Computed values

r2SCAN gives Ag6Al5 in P-1 an interband ε2 (0.5 eV) of 125, an interband ε2 (0.75 eV) of 81, an interband ε2 (1 eV) of 54, an interband ε2 (1.25 eV) of 38, an interband ε2 (1.5 eV) of 27 and an interband ε2 (2 eV) of 18.
r2SCAN predicts that Ca8Pt2Ga in C2/m has an interband ε2 (3 eV) of 4.3 and an interband ε2 (5 eV) of 4.5.
r2SCAN predicts that Hf4InC2Se in P-6m2 has an interband ε2 (3 eV) of 9.3 and an interband ε2 (5 eV) of 8.6.
r2SCAN predicts that FePdAgAu in P4mm has an interband ε2 (0.5 eV) of 68, an interband ε2 (0.75 eV) of 50, an interband ε2 (1 eV) of 32, an interband ε2 (1.25 eV) of 26, an interband ε2 (1.5 eV) of 21 and an interband ε2 (2 eV) of 17.
r2SCAN gives TiNbGe in P-62m an interband ε2 (0.5 eV) of 60, an interband ε2 (0.75 eV) of 44, an interband ε2 (1 eV) of 35, an interband ε2 (1.25 eV) of 30, an interband ε2 (1.5 eV) of 33 and an interband ε2 (2 eV) of 29.
r2SCAN predicts that CaAuGa2Al in Imm2 has an interband ε2 (3 eV) of 17 and an interband ε2 (5 eV) of 5.2.
r2SCAN predicts that Ca2AgAu2 in Immm has an interband ε2 (0.5 eV) of 68, an interband ε2 (0.75 eV) of 34, an interband ε2 (1 eV) of 17, an interband ε2 (1.25 eV) of 16, an interband ε2 (1.5 eV) of 16 and an interband ε2 (2 eV) of 7.4.
r2SCAN gives CuZn2Ga6 in R3 an interband ε2 (0.5 eV) of 264, an interband ε2 (0.75 eV) of 166, an interband ε2 (1 eV) of 97, an interband ε2 (1.25 eV) of 71, an interband ε2 (1.5 eV) of 42 and an interband ε2 (2 eV) of 22.
r2SCAN predicts that ScPd14Ga in P4/mmm has an interband ε2 (0.5 eV) of 93, an interband ε2 (0.75 eV) of 66, an interband ε2 (1 eV) of 46, an interband ε2 (1.25 eV) of 36, an interband ε2 (1.5 eV) of 28 and an interband ε2 (2 eV) of 19.
r2SCAN predicts that Ca3Al2Ge4 in C2/m has an interband ε2 (0.5 eV) of 2.4, an interband ε2 (0.75 eV) of 3.9, an interband ε2 (1 eV) of 7.1, an interband ε2 (1.25 eV) of 8.1, an interband ε2 (1.5 eV) of 20 and an interband ε2 (2 eV) of 25.
r2SCAN predicts that CaScPd2 in P4/mmm has an interband ε2 (0.5 eV) of 41, an interband ε2 (0.75 eV) of 32, an interband ε2 (1 eV) of 31, an interband ε2 (1.25 eV) of 24, an interband ε2 (1.5 eV) of 12 and an interband ε2 (2 eV) of 6.2.
r2SCAN gives ZrNb2Rh5 in Pbam an interband ε2 (0.5 eV) of 83, an interband ε2 (0.75 eV) of 49, an interband ε2 (1 eV) of 40, an interband ε2 (1.25 eV) of 41, an interband ε2 (1.5 eV) of 40 and an interband ε2 (2 eV) of 30.
r2SCAN predicts that Ca2MgPd4Sb3 in P-4m2 has an interband ε2 (3 eV) of 8.4 and an interband ε2 (5 eV) of 5.8.
r2SCAN gives Sr3Zn3Si2 in Cmcm an interband ε2 (3 eV) of 8.9 and an interband ε2 (5 eV) of 5.6.
r2SCAN predicts that YZrGa in I4/mmm has an interband ε2 (3 eV) of 12 and an interband ε2 (5 eV) of 7.3.
r2SCAN gives Pt5Al in Cmmm an interband ε2 (3 eV) of 14 and an interband ε2 (5 eV) of 5.1.
r2SCAN gives Ba2Ga5Al3 in Ibam an interband ε2 (3 eV) of 19 and an interband ε2 (5 eV) of 4.8.
r2SCAN predicts that Nb2PdSn in Immm has an interband ε2 (0.5 eV) of 49, an interband ε2 (0.75 eV) of 35, an interband ε2 (1 eV) of 28, an interband ε2 (1.25 eV) of 25, an interband ε2 (1.5 eV) of 24 and an interband ε2 (2 eV) of 21.
r2SCAN gives PtSbS in Pca2_1 an interband ε2 (0.5 eV) of 43, an interband ε2 (0.75 eV) of 16, an interband ε2 (1 eV) of 12, an interband ε2 (1.25 eV) of 15, an interband ε2 (1.5 eV) of 14 and an interband ε2 (2 eV) of 18.
r2SCAN predicts that DyOsB2 in Pnma has an interband ε2 (3 eV) of 12 and an interband ε2 (5 eV) of 10.
r2SCAN gives LaSc5Ru4 in P4/mmm an interband ε2 (3 eV) of 13 and an interband ε2 (5 eV) of 11.
r2SCAN gives Ag5Ga4 in Immm an interband ε2 (0.5 eV) of 98, an interband ε2 (0.75 eV) of 81, an interband ε2 (1 eV) of 68, an interband ε2 (1.25 eV) of 52, an interband ε2 (1.5 eV) of 36 and an interband ε2 (2 eV) of 19.
r2SCAN gives Y2Ir3AuGa4 in P-4m2 an interband ε2 (3 eV) of 11 and an interband ε2 (5 eV) of 8.3.
r2SCAN predicts that SrAuGa in P-6m2 has an interband ε2 (0.5 eV) of 42, an interband ε2 (0.75 eV) of 18, an interband ε2 (1 eV) of 20, an interband ε2 (1.25 eV) of 15, an interband ε2 (1.5 eV) of 16 and an interband ε2 (2 eV) of 13.